formula; symmetry; method; result
Au₂BiSb; R3̄m; r²SCAN+rVV10; "unscreened plasma energy of free electrons 8.68 eV; least unscreened plasma energy over polarisations 8.32 eV; lowest plasmon 9.51 eV; plasmonic quality −ε1/ε2 at 633 nm 0.88; sunlight absorbed by an opaque piece 16 %; daylight through a 10 nm film 13 %"
Si₃CCl₇; C2/c; r²SCAN+rVV10; "mean Bader charge (Si) 2.70 e; mean Bader charge (C) -2.79 e; mean Bader charge (Cl) -0.76 e"
Mo2FeNi3; P63/mmc; r2SCAN; "absorption of a small sphere in water (400 to 700 nm) 8.4 μm²/μm³; absorption of a small sphere in water (700 to 1350 nm) 2.6 μm²/μm³"
LaAmO₄; R3̄m; r2SCAN; formation energy -3.14 eV per atom
Sr₂YCu₂AlO₇; Ima2; r2SCAN; "nearest neighbours (Al–O) 1.75 Å; nearest neighbours (Cu–O) 1.92 Å; nearest neighbours (Y–O) 2.35 Å; nearest neighbours (Sr–O) 2.45 Å"
C₁₆H₁₁Cl₂NOS; P1̄; r²SCAN+rVV10; "electron mass (along [110]) 3.8 m_e; electron mass (at 22° from [1−11]) 17 m_e; electron mass (at 19° from [1−1−1]) 49 m_e"
Eu₃Ni₄Ga₄; I4̄3m; r2SCAN; magnetic moment 0.00 μB per atom
Sr6MgRu2O12; C2/m; r2SCAN; "field gradient Vzz (Mg) -0.93 ×10²¹ V/m²; field gradient's asymmetry (Mg) 0.09; quadrupole coupling size (Mg) 4.46 MHz; highest NQR line (Mg) 1.33 MHz; field gradient Vzz (Ru) 1.49 ×10²¹ V/m²; field gradient's asymmetry (Ru) 0.44"
BaNiGe3; I4mm; r2SCAN; "mean Bader basin volume (Ba) 23.8 Å³; mean Bader basin volume (Ni) 15.5 Å³; mean Bader basin volume (Ge) 20.7 Å³"
LaMo(PO4)2; P-3m1; r²SCAN+U; "electrons per atom (filled shells, La 5d) 1.0; band centre from the valence band top (filled shells, La 5d) -4.01 eV; electrons per atom (filled shells, La 4f) 0.2; band centre from the valence band top (filled shells, La 4f) -2.90 eV; electrons per atom (filled shells, Mo 4d) 4.0; band centre from the valence band top (filled shells, Mo 4d) -2.65 eV"
BaCoO2Br; Cmcm; r²SCAN+U shifted to the HSE06 gap; "refractive index at long wavelengths 1.86; electronic permittivity 3.47; refractive index at 589 nm 1.91; birefringence at long wavelengths 0.254; birefringence at 589 nm 0.295; Abbe number 24"
SbN2Se2; C2/m; r²SCAN+rVV10; states at Fermi level with spin-orbit coupling 0.47 per eV per atom
CsFePuCl₆; C2; r²SCAN+U; "energy above hull 40 meV/atom; density 3.41 g/cm³"
Hf₃ZrAl₈; P3m1; r2SCAN; "absorption of a small sphere in water (400 to 700 nm) 11 μm²/μm³; absorption of a small sphere in water (700 to 1350 nm) 3.9 μm²/μm³"
PbUNbO₆; P3̄1c; r²SCAN+U; formation energy -2.82 eV per atom
AgBS4O14; P21/c; r2SCAN; "electron mass (at 5° from the normal to the ab plane) 0.64 m_e; electron mass (at 5° from a) 0.73 m_e; electron mass (along b) 0.74 m_e"